Within HSE06 on r²SCAN geometries, an In atom (bonded to 5 O; 2.96 Å from the defect) at interstitial H (charge +1; as a hydroxyl; nearest metals In at 2.6 Å, In at 2.6 Å, In at 3.0 Å, Ga at 3.0 Å and Zn at 3.3 Å) in a-InGaZnO₄ (low density, 4.75 g/cc) (remark: such values missed their lab check, which had only other elements; a learned potential made the glass) is found to have a quadrupole coupling C_Q of ¹¹⁵In of 270 MHz. Within r²SCAN, an In atom (bonded to 6 O at 2.10 to 2.39 Å) in amorphous In-Ga-Zn oxide (In:Ga:Zn = 3:1:2) (defect-free, quenched sample 6) (remark: such values missed their lab check, which had only other elements; a learned potential made the glass) is found to have a quadrupole coupling C_Q of ¹¹⁵In of 207 MHz and a field-gradient asymmetry η of 0.23. An In atom (bonded to 5 O; to 6 O without the defect; 2.68 Å from the defect) at an O vacancy (charge +2; the missing O was bonded to 2 In and 2 Zn; nearest metals In at 2.4 Å, Zn at 2.5 Å, Zn at 2.5 Å, In at 2.7 Å and Zn at 3.0 Å) in a-In–Ga–Zn–O with cation ratio In:Ga:Zn = 5:1:3 was studied in HSE06 on r²SCAN geometries (remark: such values missed their lab check, which had only other elements; a learned potential made the glass), where its quadrupole coupling C_Q of ¹¹⁵In equals 212 MHz. An In atom (bonded to 5 O; 3.30 Å from the defect) at an O vacancy holding two H (charge +2; as one H on metal and a hydroxyl; the missing O was bonded to 2 In and 2 Zn; nearest metals In at 2.0 Å, Zn at 2.2 Å, In at 2.4 Å, Zn at 2.7 Å and Zn at 3.1 Å) in a-In–Ga–Zn–O with cation ratio In:Ga:Zn = 3:1:1 was studied in HSE06 on r²SCAN geometries (remark: such values missed their lab check, which had only other elements; a learned potential made the glass), where its quadrupole coupling C_Q of ¹¹⁵In equals -298 MHz. Within LAK on r²SCAN geometries, an In atom (neighbours O at 2.08, 2.09, 2.11, 2.13 and 2.16 Å; nearest metal Zn at 3.12 Å; 2.65 Å from the defect) at interstitial H (charge +1; as a hydroxyl; nearest metals Zn at 2.4 Å, In at 2.5 Å, Zn at 2.6 Å, In at 2.7 Å and Zn at 2.7 Å) in non-crystalline In-Zn oxide of metal composition In:Zn = 1:1 (remark: such values missed their lab check, which had only other elements; a learned potential made the glass; includes a lasting rearrangement of the glass) is found to have a quadrupole coupling C_Q of ¹¹⁵In of 207 MHz and a field-gradient asymmetry η of 0.71. Within HSE06 on r²SCAN geometries, an In atom (bonded to 6 O at 2.11 to 2.30 Å) (the higher in coupling of 2 such) in a-In–Ga–Zn–O with cation ratio In:Ga:Zn = 10:1:1 (defect-free, quenched sample 3) (remark: such values missed their lab check, which had only other elements; a learned potential made the glass) is found to have a quadrupole coupling C_Q of ¹¹⁵In of 167 MHz. An In atom (bonded to 6 O; to 5 O without the defect; 3.92 Å from the defect) at interstitial H (charge -1; as H on metal; nearest metals Ga at 1.5 Å, In at 2.3 Å, In at 2.5 Å, In at 3.3 Å and Ga at 3.4 Å) in non-crystalline In-Ga oxide of metal composition In:Ga = 3:1 was studied in HSE06 on r²SCAN geometries (remark: such values missed their lab check, which had only other elements; a learned potential made the glass; usually not the lowest form at this charge; includes a lasting rearrangement of the glass), where its quadrupole coupling C_Q of ¹¹⁵In equals -309 MHz. Within LAK on r²SCAN geometries, an In atom (bonded to 5 O; 3.86 Å from the defect) at interstitial H (charge -1; as H on metal; nearest metals In at 1.9 Å, Zn at 2.0 Å, In at 2.0 Å, Ga at 3.2 Å and In at 3.5 Å) in amorphous In-Ga-Zn oxide (In:Ga:Zn = 4:1:1) (remark: such values missed their lab check, which had only other elements; a learned potential made the glass; usually not the lowest form at this charge) is found to have a quadrupole coupling C_Q of ¹¹⁵In of 108 MHz. Within HSE06 on r²SCAN geometries, an In atom (bonded to 5 O at 2.05 to 2.26 Å) in amorphous In-Ga-Zn oxide (In:Ga:Zn = 1:1:2) (defect-free, quenched sample 6) (remark: such values missed their lab check, which had only other elements; a learned potential made the glass) is found to have a quadrupole coupling C_Q of ¹¹⁵In of -202 MHz. An In atom (bonded to 6 O; 3.98 Å from the defect) at an O vacancy (charge +2; the missing O was bonded to 4 In; nearest metals In at 2.1 Å, In at 2.2 Å, In at 2.4 Å, In at 2.8 Å and In at 3.6 Å) in amorphous In-Zn oxide (In:Zn = 5:1) was studied in LAK on r²SCAN geometries (remark: such values missed their lab check, which had only other elements; a learned potential made the glass), where its quadrupole coupling C_Q of ¹¹⁵In equals -324 MHz. An In atom (bonded to 5 O at 2.04 to 2.20 Å) in non-crystalline In-Zn oxide of metal composition In:Zn = 1:5 (defect-free, quenched sample 2) was studied in r²SCAN with semicore states (remark: such values missed their lab check, which had only other elements; a learned potential made the glass), where its quadrupole coupling C_Q of ¹¹⁵In equals -111 MHz. An In atom (bonded to 5 O; 3.82 Å from the defect) at interstitial H (charge -1; as a hydroxyl; nearest metals Zn at 2.4 Å, Ga at 2.5 Å, Ga at 2.6 Å, In at 2.8 Å and Ga at 2.8 Å) in amorphous In-Ga-Zn oxide (In:Ga:Zn = 2:1:2) was studied in r²SCAN (remark: such values missed their lab check, which had only other elements; a learned potential made the glass; the structure isn't a minimum in HSE06; it may ionize in a larger cell; metals trap two of the electrons, and in HSE06 such forms are almost never as stable as charge +1; includes a lasting rearrangement of the glass), where its quadrupole coupling C_Q of ¹¹⁵In equals 104 MHz and its field-gradient asymmetry η equals 0.85. Within HSE06 on r²SCAN geometries, an In atom (neighbours O at 2.11, 2.15, 2.17, 2.21 and 2.25 Å; H at 1.93 Å; nearest metal In at 3.23 Å; 1.93 Å from the defect) at an O vacancy holding two H (charge +2; as one H on metal and a hydroxyl; the missing O was bonded to 4 In; nearest metals In at 1.9 Å, In at 2.2 Å, In at 2.3 Å, In at 2.5 Å and In at 3.7 Å) in In₂O₃ with an amorphous structure (remark: such values missed their lab check, which had only other elements; a learned potential made the glass) is found to have a quadrupole coupling C_Q of ¹¹⁵In of 88 MHz and a field-gradient asymmetry η of 0.87. Within LAK on r²SCAN geometries, an In atom (bonded to 6 O at 2.16 to 2.30 Å) in a-In–Ga–Zn–O with cation ratio In:Ga:Zn = 1:3:2 (defect-free, quenched sample 1) (remark: such values missed their lab check, which had only other elements; a learned potential made the glass) is found to have a quadrupole coupling C_Q of ¹¹⁵In of 120 MHz. An In atom (bonded to 5 O; 3.69 Å from the defect) (the lower in coupling of 2 such) at an O vacancy holding one H (charge -1; as H on metal; the missing O was bonded to 1 In and 3 Zn; nearest metals Zn at 1.5 Å, Zn at 1.7 Å, Zn at 1.8 Å, Zn at 2.6 Å and Zn at 2.9 Å) in amorphous In-Zn oxide (In:Zn = 1:3) was studied in r²SCAN (remark: such values missed their lab check, which had only other elements; a learned potential made the glass; metals trap two of the electrons, and in HSE06 such forms are almost never as stable as charge +1), where its quadrupole coupling C_Q of ¹¹⁵In equals -289 MHz and its field-gradient asymmetry η equals 0.82. An In atom (neighbours O at 2.05, 2.08, 2.16, 2.22 and 2.25 Å; nearest metal Zn at 3.02 Å; 2.57 Å from the defect) at interstitial H (charge +1; as a hydroxyl; nearest metals In at 2.6 Å, Ga at 2.6 Å, In at 2.6 Å, Ga at 2.6 Å and In at 2.9 Å) in amorphous In-Ga-Zn oxide (In:Ga:Zn = 2:1:1) was studied in HSE06 on r²SCAN geometries (remark: such values missed their lab check, which had only other elements; a learned potential made the glass; includes a lasting rearrangement of the glass; the sign means little, as η is near 1), where its quadrupole coupling C_Q of ¹¹⁵In equals -334 MHz and its field-gradient asymmetry η equals 0.94. An In atom (bonded to 5 O; to 6 O without the defect; 2.52 Å from the defect) at interstitial H (charge -1; as a hydroxyl; nearest metals Ga at 2.4 Å, Ga at 2.4 Å, In at 2.5 Å, In at 2.6 Å and Ga at 3.0 Å) in non-crystalline In-Ga oxide of metal composition In:Ga = 1:5 was studied in LAK on r²SCAN geometries (remark: such values missed their lab check, which had only other elements; a learned potential made the glass; metals trap two of the electrons, and in HSE06 such forms are almost never as stable as charge +1), where its quadrupole coupling C_Q of ¹¹⁵In equals -263 MHz.